Calculated properties

r²SCAN+rVV10 with HSE06 band edges predicts that CuZn(110) on ZrO2(−111) (baddeleyite structure) has an Ec − EF at the interface of 1.55 eV.
r²SCAN gives the Ag3Sn/3C-SiC(110) contact an interfacial energy γ of 2.26 J m⁻².
r²SCAN+rVV10 predicts that a hexagonal Zr(0001)/cubic Rh(111) stack has an interface separation energy of 5.71 J m⁻², a shortest interatomic distance across the interface of 2.48 Å and a work function of Zr minus that of Rh of -0.93 eV.
r²SCAN+rVV10 predicts that a cubic YB12(110)/rhombohedral NaInS2(10-14) stack has a shortest interatomic distance across the interface of 1.95 Å and an interfacial dipole energy of 0.21 eV.